Simulation summary

Within DFT (PBEsol), a Sc_Zr center (6-fold site) in hexagonal zirconium(II) oxide in P-62m (Sc doping level: 16.7%) is found to have a density of states within about 0.4 eV of the Fermi level of 0.282 states/eV per atom. Within DFT (PBEsol), the (1 0 1) Al₅CuRu₄ surface in P4/mmm (11.8-Å-thick slab) is found to have a density of states within about 0.2 eV of the Fermi level of 0.690 states/eV per atom. Within r2SCAN meta-GGA, the (11-20) PdSe₂Sn surface in R-3m (7.9-Å-thick slab) is found to have a surface energy of 0.44 J/m2. A film with its surfaces parallel to the (110) planes of Al₂NbRh (thickness: approx. 8 Å, indexing: ordered cell, substitution: Co for outermost Al) was studied in DFT (PBEsol), where its mean distance to the nearest neighbour equals 2.432 Å, its height between the outermost atoms equals 6.144 Å and its distance from a replaced site to the nearest atom of the rest of the film equals 2.383 Å. Within PBEsol+DMFT, an In_Al center in Al₄GaRhSc in P4/mmm (substituted fraction x = 1/16) is found to have a largest lasting moment of a d shell in the paramagnet of 0.020 μB and a largest instantaneous moment of a d shell of 1.089 μB. A neutral O vacancy (site 4 of 5) in Fe9O10 in P-1 (38-atom cell) was studied in HSE06 hybrid DFT (remark: not the ground state), where its density of states within about 0.4 eV of the Fermi level equals 0.027 states/eV per atom, its spin polarisation near the Fermi level equals -99.74 %, its net spin moment of the cell equals 74 μB and its largest spin moment on one atom equals 3.996 μB. the (1 0 0) tricalcium dinitride surface in C2/m (4.9-Å-thick slab) was studied in r2SCAN meta-GGA, where its surface energy equals 0.97 J/m2. The (010) surface of Cu2SiS2Se in Imm2 (16.5 Å film) was studied in mBEEF, where its ionization potential equals 4.84 eV.